* aqueous [Ca(C10H12N2O8)(H2O)2]²⁻, dodecahedral, singlet, ligand bound by 2 amine N and 4 carboxyl O; ligand, in any protonation state: ethylenediaminetetraacetate: ωB97M-V/SMD//B3LYP-D4 with 12 explicit outer waters total IAO charge of the explicit outer hydration shell -0.53 e
* [Ga(C3H4N2)2(OH)(H2O)3]²⁺(aq), octahedral, singlet, ligand bound by 2 ring N, protonated at ring N ×2; ligand, in any protonation state: pyrazole: ωB97M-V/SMD//B3LYP-D4 with 12 explicit outer waters total IAO charge of the explicit outer hydration shell 0.42 e